[DFT-r2SCAN] MgCu6Ga6 (Immm), (010) surface plane: specific surface energy = 1.05 J m-2
[DFT-PBEsol] SrPt2Al (R-3m): ρ_calc = 9.76 g cm⁻³, formation energy ΔEcp relative to the most competing phases = 109 meV atom⁻¹, density of states at the Fermi level = 0.38 per eV per atom
[DFT-r2SCAN] ordered Hf0.5Ti2.5Sb (P-4m2): net spin moment = 0.58 μ_B/atom
[DFT-HSE06] KMgHF2 (P63/mmc): calculated minimum direct band gap = 5.93 eV
[r2SCAN+rVV10] Cs2H (Pbcn) (remark: the magnetic order is undecided): maximum on-site magnetic moment = 0.05 μB, spontaneous magnetization = 0.07 T, absolute DOS spin polarization at EF = 5 %
[derived from displacements and Berry phases for the dielectric response (r2SCAN+U)] Cu2Ti2SnO8 (C2/m): lowest IR-active phonon frequency = 90 1/cm
[DFT-r2SCAN] Sc7B8O3 (P-3m1), spin-orbit: if heavy: electrical resistivity of a square nanowire 8 nm wide at 300 K (r2SCAN, with any SOC correction) = 41.8 μΩ·cm
[DFT-r2SCAN] VMoN2 (P-6m2), (10-12) surface plane: specific surface energy = 2.41 J m-2
[DFT-r2SCAN] ZnBe15O16 (P-4m2): G-modulus = 147 GPa, E = 360 GPa
[DFT-r2SCAN] ErNi6Si4 (P-6m2) (remark: 4f moments left out): net spin moment = 0.00 μ_B/atom
[DFT-r2SCAN] PrNdW2N6 (R3), (10-14) surface (remark: may be polar): specific surface energy = 1.60 J m-2
[DFT-PBEsol] CaBeGe (P-6m2): G-modulus = 48 GPa, E = 115 GPa
[r2SCAN+rVV10] KLiC2 (Pnma), (011) surface: ionization potential (IP) = 3.53 eV
[r2SCAN+rVV10] C17H50Br (P1) (remark: the magnetic order is undecided): net spin moment = 0.01 μ_B/atom
[DFT-HSE06] rock-salt PbTe (Fm-3m): net spin moment = 0.00 μ_B/atom
[DFT-r2SCAN] TiAl5 (P6322), (21-30) surface plane: specific surface energy = 1.25 J m-2
[DFT-r2SCAN] titanium(III) oxyfluoride (P4/mmm): E_f = -3.40 eV/atom
[DFT-r2SCAN] KTaS2 (P63/mmc), (0001) surface plane: specific surface energy = 0.48 J m-2
[DFT-r2SCAN] ScNb3O6 (R32): K0 = 176 GPa
[DFT-r2SCAN] Zr6S (F222), (111) surface plane: specific surface energy = 1.62 J m-2
[r2SCAN+rVV10] KInThCl6 (P-62c): E_f = -2.19 eV/atom
[DFT-HSE06] Cu4Si5S8 (I-4): net spin moment = 0.00 μ_B/atom
[DFT-r2SCAN] Na6Ti7O14 (R-3): net spin moment = 0.00 μ_B/atom
[DFT-r2SCAN] LiPa2Os4Sn (P4/mmm): K0 = 184 GPa